First-principles data

DFT-r2SCAN gives Ag6InO8Cl (Fm-3m) a volume of 14.8 Å³/atom.